DFT results

formula & space group & theory & result \\
\hline
(11$\bar{2}$0)-oriented rhombohedral CdGa$_{4}$Bi$_{4}$S surface & No. 160 & r2SCAN & ionization potential 4.51 eV \\
rhombohedral HgCdTeS & No. 160 & NEVPT2 & energy of Co²⁺'s ⁴T1(F) band 0.604 eV; energy of Co²⁺'s ⁴T1(P) band 2.23 eV \\